{"formula": "PdTeI", "sg": "P42/mmc", "case": "(001) surface, 11.2 Å film", "xc": "rMS-RPBEl", "ionization energy [eV]": 5.23}